Calculated properties

Within HSE06 hybrid DFT, ZnHg2CdTe4 (Pm) (remark: doubtful: it includes the strain energy of another functional's geometry) is found to have an energy of mixing from Cd3ZnTe4 and Hg3ZnTe4 in the Pm structure of 1.138 meV/atom.
ZnHgCd2Te4 (Pm) was studied in SCAN+rVV10 (remark: doubtful: it includes the strain energy of another functional's geometry), where its energy of mixing from Cd3ZnTe4 and Hg3ZnTe4 in the Pm structure equals 2.018 meV/atom.